Computed values

lutetium pyrogermanate (space group #12), interstitial F (F$_\text{i}$) / DFT (r2SCAN) (remark: may include the filling of a band) / F binding energy (one added atom): 0.63 eV